Q: What does r2SCAN give for the (11-22) surface of Hf3Ti2Al3 (P63/mcm)?
A: The surface energy is 2.02 J m-2.

Q: What does r2SCAN give for the (201) facet of BeO7Si2Sr2 (#113)?
A: The surface energy is 0.99 J m-2.

Task: estimate the r2SCAN result for the (111) facet of Dy3InMg (#63).
Answer: surface energy 1.15 J m-2

Task: estimate the r²SCAN+rVV10 result for the (01-18) facet of Al2C3Nb5 (#166).
Answer: surface energy 2.64 J m-2

Task: estimate the PBEsol result for the (210) facet of CrNb4Si3 (#140) (NSP calculation).
Answer: surface energy 2.71 J m-2

Q: What does r²SCAN+rVV10 give for the (10-10) facet of Bi3CuNd5 (#193)?
A: The surface energy is 0.94 J m-2.

Task: estimate the r2SCAN result for the (11-26) facet of Al4As4CdSe (#160).
Answer: surface energy 0.86 J m-2

Task: estimate the r2SCAN result for the (10-14) facet of HfN2Y (#166).
Answer: surface energy 1.41 J m-2

Q: What does r2SCAN give for the (20-21) surface of SrZn2N2 (P-3m1)?
A: The surface energy is 0.84 J m-2.

Q: What does r2SCAN give for the (321) facet of Cu8Ni4Y (#139) (NSP calculation)?
A: The surface energy is 1.86 J m-2.

Q: What does r2SCAN give for the (010) facet of M'-type yttrium tantalate?
A: The surface energy is 0.81 J m-2.

Task: estimate the r2SCAN result for the (01-15) facet of O9Sc4Sr3 (#146).
Answer: surface energy 1.19 J m-2

Task: estimate the r2SCAN result for the (320) facet of orthorhombic zinc germanium nitride (#33) (remark: may be polar).
Answer: surface energy 1.99 J m-2

Task: estimate the r2SCAN result for the (103) surface of Nb5SiB2 (I4/mcm).
Answer: surface energy 2.91 J m-2

Task: estimate the r2SCAN result for the (012) surface of ZrTiCo (Pnma) (no spin).
Answer: surface energy 2.15 J m-2

Q: What does r2SCAN give for the (100) facet of tetragonal gamma-lithium aluminum oxide?
A: The surface energy is 1.53 J m-2.

Task: estimate the PBEsol result for the (110) facet of BiNiTe (#31) (NSP calculation).
Answer: surface energy 0.53 J m-2

Task: estimate the r2SCAN result for the (110) facet of CsCl-type MnZn.
Answer: surface energy 1.49 J m-2

Q: What does r2SCAN give for the (104) facet of AlLa2Ni4Si3 (#115) (NSP calculation)?
A: The surface energy is 1.50 J m-2.

Q: What does r2SCAN give for the (100) surface of Hf4Se (I-42d)?
A: The surface energy is 1.92 J m-2.

Q: What does r2SCAN give for the (013) surface of La3Mn4Sn4 (Immm)?
A: The surface energy is 1.04 J m-2.

Q: What does r2SCAN give for the (11-20) surface of SiO2 (P6222)?
A: The surface energy is 0.98 J m-2.
When SiO2 (quartz, P3121) is measured, the surface energy is 0.76 J/m² (single crystal, (11-20) face, 298 K, double cantilever cleavage).

Q: What does r²SCAN+rVV10 give for the (110) facet of AsBaIn (#129)?
A: The surface energy is 0.38 J m-2.

Q: What does r²SCAN+rVV10 give for the (131) facet of Ag3STe2 (#63)?
A: The surface energy is 0.38 J m-2.

Q: What does r2SCAN give for the (110) facet of Cr2NiTe4 (#227)?
A: The surface energy is 0.61 J m-2.

Q: What does r2SCAN give for the (001) facet of scheelite scandium vanadate?
A: The surface energy is 0.70 J m-2.

Q: What does r2SCAN give for the (105) facet of Aurivillius-phase barium bismuth tantalate (#139) (another termination)?
A: The surface energy is 1.20 J m-2.

Task: estimate the r2SCAN result for the (103) surface of V2B (I4/mcm).
Answer: surface energy 3.62 J m-2

Q: What does r2SCAN give for the (311) facet of Au2Y5 (#15)?
A: The surface energy is 1.14 J m-2.

Task: estimate the r2SCAN result for the (100) facet of Sb2Si2Y5 (#64).
Answer: surface energy 0.71 J m-2

Q: What does r2SCAN give for the (01-11) surface of MgZr5Ru6 (P-3m1)?
A: The surface energy is 2.57 J m-2.

Q: What does r²SCAN+U+rVV10 give for the (11-20) facet of molybdenum triiodide (#193) (remark: perhaps lowered by a distortion)?
A: The surface energy is 0.14 J m-2.